an extra Zn atom in amorphous SiBCN with 8% H (charge +2, Fermi level at mid-gap, mean over cells' lowest sites) was studied in r²SCAN+rVV10 on r²SCAN geometries (remark: not checked against measurements; the glass is a bond-switching model; charge or spin leaves the guest in some cells; the guest binds to a flaw of the glass in some cells; the glass settled further in some cells), where its solution energy with bulk zinc as the reference state equals 1.11 eV and its formation energy with μ_Zn set to the energy of an isolated Zn atom equals -0.58 eV. The band of the W-F stretch of F bonded to W (one mode per cell) at the reacting site after the step O-WF5* + H2O → O-WF4(OH)* + HF (earlier: WF6 binds at O-H and loses F as HF) on amorphous InGaZnO4 surface model (OH coverage = 6.9 nm⁻²) (1.2 nm² surface cell) was studied in DFT (PBEsol) (remark: not checked against measurements; one small patch, and a learned potential made the glass; the product may have lower forms), where its integrated IR absorption intensity per cell, polarised along the surface normal equals 35 km/mol.